| compound | symmetry | system | functional | e²qQ/h for ¹¹B [MHz] | quadrupolar asymmetry parameter η_Q | Voronoi spin population of the atom [electrons] | p-orbital spin population in the atom's PAW sphere [electrons] |
|---|---|---|---|---|---|---|---|
| h-boron nitride | P6_3/mmc, hexagonal | C(N), at the measured lattice, charge 0, spin 1/2, about D3h symmetry, nucleus: B with 3 N at 1.44 to 1.46 Å, 2.9 Å from the atom with the most spin, mean of 3 alike | HSE | 3.76 | 0.01 | 0.009 | 0.005 |